Computed values

Within DFT (PBEsol), the (111) facet of K [Im-3m] (12.0 Å film) is found to have a γ_surf of 0.15 J/m^2. Measurements on K (bcc, Im-3m) find a mean surface energy of 0.149 J/m².